Calculated properties

r2SCAN+U run on zircon-type NdCrO4 finished: crystal density = 5.02 g/cc, E_hull (compound itself excluded from the hull) = -3 meV atom⁻¹